crystal & space group & method & formation energy [eV/atom] \\
\hline
Rh₂VMg & Fm3̄m, #225 & PBEsol & -0.38 \\